First-principles data

Q: What does r²SCAN+rVV10 give for TmTh2Pt2AgSn3 in Imm2, no. 44?
A: The energy of formation is -0.96 eV per atom.

Task: estimate the r²SCAN+U result for CoGeNb2O8 in C2/m, no. 12.
Answer: lowest optical vibration at Γ 88 cm⁻¹

Task: estimate the Boltzmann equation in PET-MAD, on a structure that the potential relaxed and DFT didn't result for BaPbAl4O8 in Pm, no. 6 (temperature: 300).
Answer: share of the lattice thermal conductivity that is tunnelling between modes at 300 K by the Boltzmann equation in a learned potential 41.95 %, share of the heat-carrying phonons' scattering that is by four-phonon collisions at 300 K by the Boltzmann equation in a learned potential 14.5 %, free path beyond which half of the heat is carried at 300 K by the Boltzmann equation in a learned potential 1.5 nm, lattice thermal conductivity along a at 300 K by the Boltzmann equation in a learned potential 1.48 W/(m K), lattice thermal conductivity along b at 300 K by the Boltzmann equation in a learned potential 1.90 W/(m K) and lattice thermal conductivity along c at 300 K by the Boltzmann equation in a learned potential 1.31 W/(m K)

Task: estimate the DFT-r2SCAN result for SrInGaAs2 in P63mc, no. 186.
Answer: bulk modulus 53 GPa

Q: What does the Boltzmann equation for a metal (on r²SCAN's electron-phonon coupling, with PBEsol's spin-orbit correction) give for ordered Hf2In0.5Ga0.5C in P-6m2, no. 187 (spin-orbit: if heavy)?
A: The phonon-limited resistivity at 300 K is 16.42 μΩ cm, the phonon-limited resistivity at 300 K along the best direction in r2SCAN, with any correction for spin-orbit coupling is 11.53 μΩ cm, the ratio of the highest to the lowest resistivity by direction in r2SCAN, with any correction for spin-orbit coupling is 9.38, the mean free path of electrons at 300 K in r2SCAN, with any correction for spin-orbit coupling is 12.2 nm, the Drude lifetime of the electrons at 300 K in r2SCAN, with any correction for spin-orbit coupling is 18.0 fs and the resistivity at 300 K of a square wire 8 nm wide in r2SCAN, with any correction for spin-orbit coupling is 20.1 μΩ cm.

Task: estimate the r²SCAN+U result for La2NiTiO6 in P-1, no. 2.
Answer: energy of formation -3.23 eV per atom

Q: What does DFT-r2SCAN give for SrTi2O5 in C2, no. 5?
A: The shear modulus is 80 GPa and the Young's modulus is 205 GPa.

Q: What does r²SCAN+rVV10 give for antiperovskite Sr3SbN in Pm-3m, no. 221?
A: The energy of formation is -1.17 eV per atom.

Task: estimate the ensemble Monte Carlo (on r²SCAN's valleys corrected by HSE06, with an input set by hand) result for chalcopyrite AgInS2 (bands: hse06, direction: fastest, kelvin: 300, field: 100, length: 50, height: 0.6) (remark: with an input chosen by hand, still rising where the simulation ends).
Answer: maximum drift velocity of electrons 1.72 10⁷ cm/s

Q: What does DFT-r2SCAN give for Cu(CO)(BF4) in R3m, no. 160?
A: The bulk modulus is 8 GPa.

Task: estimate the DFT-r2SCAN result for HfTaWB2 in P4/mbm, no. 127.
Answer: volume 12.7 Å³ per atom

Q: What does DFT-r2SCAN give for Al2TeO6 in P42/mnm (temperature: 300)?
A: The lattice thermal conductivity in its best direction at 300 K by the Boltzmann equation in r2SCAN is 36.06 W/(m K), the mean lattice thermal conductivity with one isotope of each element at 300 K by the Boltzmann equation in r2SCAN is 33.90 W/(m K), the share of the heat-carrying phonons' scattering that is by four-phonon collisions at 300 K by the Boltzmann equation in r2SCAN is 1.7 %, the free path beyond which half of the heat is carried at 300 K by the Boltzmann equation in r2SCAN is 97.3 nm, the lattice thermal conductivity along a at 300 K by the Boltzmann equation in r2SCAN is 31.06 W/(m K) and the lattice thermal conductivity along b at 300 K by the Boltzmann equation in r2SCAN is 31.06 W/(m K).

Task: estimate the DFT-r2SCAN result for LiAl3 in R-3m, no. 166 (spin-orbit: if heavy).
Answer: logarithmic mean energy of the phonons that couple in r2SCAN, with any correction for spin-orbit coupling 23.5 meV, London penetration depth without defects in r2SCAN, with any correction for spin-orbit coupling 26 nm, coherence length without defects in r2SCAN, with any correction for spin-orbit coupling 590 nm, spread of the superconducting gap over the Fermi surface in r2SCAN, with any correction for spin-orbit coupling 50 % and product of λ and the phonons' mean square energy in r2SCAN, with any correction for spin-orbit coupling 397 meV²

Task: estimate the DFT-HSE06 result for Tl5VO5 in P21.
Answer: calculated band gap 2.38 eV

Q: What does a photodiode's simulation (drift-diffusion, with HSE06's gap and AMSET on r²SCAN's bands) give for GaCl2F in Immm, no. 71 (wavelength: 193, thickness: 2000, diameter: 80, bias: 5, gap: HSE06, bands: semilocal)?
A: The photodiode bandwidth is 1.21 GHz, the quantum efficiency at 193 nm is 100 %, the bandwidth-efficiency product is 1.21 GHz and the saturation current density is 83.3 A/cm².

Q: What does r²SCAN+rVV10 give for CsBiSb in C2/m, no. 12?
A: The bulk modulus is 16 GPa.